Simulation summary

Calculations on SrCrF6 (space group P312) (on the lattice of SrMoF6) with PBEsol+U yield a calculated band gap of 1.23 eV.
Calculations on trigonal ZrLuY (space group P3m1, #156) with HSE06 yield a calculated band gap of 0.00 eV.
Calculations on Al3As2N (space group Cmc21) with r2SCAN+rVV10 yield a formation energy of -0.82 eV per atom.
With PBEsol, we obtain for monoclinic In4BAs2PSb2 (space group Cm, #8) ((001) plane strained biaxially by -2.4%, remaining dimensions unchanged) a calculated band gap of 0.00 eV.
Calculations on tetragonal MgSc2CSn (space group P4/mmm, #123) with LDA yield a density of states within about 0.4 eV of the Fermi level of 0.214 states/eV per atom.
Calculations on Pd4TeSe7 (space group P3m1) with HSE06 yield a volume of 20.6 Å³ per atom.
Calculations on orthorhombic VNbZr2N4 (space group Pmm2, #25) with r²SCAN yield an electron-phonon coupling constant λ of 0.611 and an electrons' mean free path at 300 K of 2.732 nm.
With optB88-vdW, we obtain for rhombohedral Cd3Au2 (space group R-3m, #166) a volume of 20.2 Å³ per atom.
With PBEsol, we obtain for tetragonal Ru3Pd3Ta2Si4 (space group I4/mmm, #139) a longitudinal speed of sound in a polycrystal of 5.370 km/s, a transverse speed of sound in a polycrystal of 2.362 km/s and an elastic Debye temperature of 330.9 K.
With PET-OMat-S (machine-learned potential), we obtain for tetragonal Co3TaTi4 (space group P4/mmm, #123) a shear modulus (Hill average) of 52.94 GPa, a Young's modulus (Hill average) of 142.6 GPa, an elastic constant C11 of 224.8 GPa, an elastic constant C12 of 118.8 GPa, an elastic constant C13 of 130.9 GPa and an elastic constant C33 of 190.5 GPa.
With MACE-MPA-0+D3(BJ) (machine-learned potential), we obtain for 2H-WS2 (space group P63/mmc) (+2% uniaxial strain along [1-100], other dimensions held) an energy relative to the unstrained cell of 5.690 meV/atom and a uniaxial stress, positive in tension of 4.945 GPa.
Calculations on rhombohedral KHBr2 (space group R-3m, #166) (in the KHCl2 lattice) with HSE06 (remark: without LO-TO splitting) yield a highest zone-center phonon of 957 cm⁻¹.
With r²SCAN, we obtain for rhombohedral Zn2Hg2CdSe5 (space group R3m, #160) a lowest optical phonon at the zone centre (negative if imaginary) of 16.18 cm⁻¹.
Calculations on Zr3HfZn4 (space group P4/mmm) with HSE06 yield a volume of 18.4 Å³ per atom.
Calculations on orthorhombic ordered Rb0.6Li0.4I (space group Immm, #71) with r²SCAN yield an electron effective mass of 0.32 electron masses.
Calculations on cubic Ga7Pd (space group Fm-3m, #225) with HSE06 yield a density of states within about 0.2 eV of the Fermi level of 0.343 states/eV per atom.
Calculations on rhombohedral SnPb4Se2Te3 (space group R3m, #160) ((0001) biaxial strain, ε = -1.5%) with PBEsol yield a volume of 30.4 Å³ per atom.
With PBEsol, we obtain for tetragonal ScLuAs2O8 (space group I-4m2, #119) a lowest optical phonon at the zone centre (negative if imaginary) of 84.15 cm⁻¹, a mean electronic relative permittivity of 3.972, a long-wavelength refractive index (mean over directions) of 1.993 and a birefringence (extraordinary less ordinary index) of 0.159.
Calculations on rhombohedral ordered Si0.5Ge0.1Sn0.4 (space group R3m, #160) with r²SCAN yield a formation energy of 0.12 eV per atom.
Calculations on monoclinic Pb4As2ClBr (space group P2/m, #10) with HSE12s yield a calculated band gap of 0.00 eV.
Experimentally, YPd (phase not stated) has a formation enthalpy of -190 kJ/mol (298 K, high temperature calorimetry). With RPA@r2SCAN, we obtain for YPd (space group Cmcm) (remark: doubtful: it includes the strain energy of another functional's geometry) a formation energy of -0.92 eV per atom.
With HSE06, we obtain for CdSe (space group P42/mnm) (+3.6% shear strain between [110] and [001]) (remark: without LO-TO splitting) a highest zone-center phonon of 190 cm⁻¹.
Calculations on tetragonal Cu2BaAs2 (space group P4/nmm, #129) (+1.2% shear, axes [001] and [100]) with PBEsol (remark: without LO-TO splitting) yield a highest zone-center phonon of 198 cm⁻¹.
Calculations on tetragonal Ni2RuFeY4 (space group I4/mmm, #139) ((110) biaxial strain, ε = -2.25%) with HSE06 yield a calculated band gap of 0.00 eV.